{"compound": "OsAgO3", "space_group": "F-43m, No. 216", "method": "r2SCAN meta-GGA", "incompressibility [GPa]": 154}